- RbAlO2 (I-42d), (110) surface, 15.8-Å-thick slab: WC EA 1.27 eV
- Na3Ca2BiO6 (Fddd), (001) surface, 14.9-Å-thick slab: hybrid DFT (HSE06) EA 1.92 eV
- CuBiO3 (P21/c), (001) surface, 16.7 Å film: PBEsol+U EA 4.94 eV
- Pb2ZnO2Cl2 (C2/m), two-dimensional (2D) nanosheet, 2-layer slab: r²SCAN+rVV10 EA 2.69 eV
- Li2PdBr6 (P-31m), two-dimensional (2D) nanosheet, 1 ML: TASK EA 5.82 eV
- Cs2AgCl7 (I4/mmm), (010) surface, 7.6-Å-thick slab: DFT (r2SCAN) EA 6.09 eV
- In2SiS2Se (P-1), sheet, 1 layer: SCAN EA 2.91 eV
- CsKNa2Te2 (P-3m1), (10-10) surface, 18.5-Å-thick slab: DFT (r2SCAN) EA 2.47 eV
- SiGe (P4_122), (001) surface, 4.2 Å layer with hydrogen surface passivation: HISS EA 2.66 eV
- Cu2TeCl6, sheet: HSE12s EA 4.35 eV
- KCuH2 (C2/m), (110) surface, 12.5 Å film: PBEsol+D3(BJ) EA 1.70 eV
- Mo2SSeTe2 (Cm), two-dimensional (2D) nanosheet, 3-layer slab: HSE06+D3 (remark: doubtful) EA 4.08 eV
- Y2SSeH2 (P-3m1), (11-20) surface, 9.4-Å-thick slab: HISS EA 2.49 eV
- In2PSb (Cm), (010) surface, 8.8-Å-thick slab: DFT-PBEsol EA 3.89 eV
- PdSeO3 (C2/m), two-dimensional (2D) nanosheet, 2-layer slab: optB86b-vdW EA 4.69 eV
- NaCuF3 (Pnma), (001) surface, 5.4-Å-thick slab: r²SCAN+D4 EA 5.14 eV
- CaTl2Br4 (C2/m), (100) surface, 12.2-Å-thick slab: sX-LDA EA 2.93 eV
- Ga4SiO8 (C2/m), (001) surface, 15.1-Å-thick slab: BEEF-vdW EA 5.63 eV
- In2BiO5 (C2/c), (110) surface, 10.0 Å film: hybrid DFT (HSE06) (remark: doubtful: the cells may differ in a second way, such as a distortion that only some of them made, so their differences needn't come from the stated change) EA 5.18 eV
- CaMoO4 (I41/amd), (110) surface, 7.8 Å film: DFT (r2SCAN) EA 3.85 eV
- Pb2SeTe (I4_1/amd), (100) surface, 9.4-Å-thick slab: hybrid DFT (HSE06) EA 3.61 eV
- Ga3NP2 (Imm2), (010) surface, 21.9 Å film: hybrid DFT (HSE06) EA 4.58 eV
- InGa5N6 (C2), (100) surface, 4.9 Å film: DFT (r2SCAN) EA 4.44 eV
- Bi2SSeI2, two-dimensional (2D) nanosheet: BLYP (remark: doubtful) EA 4.11 eV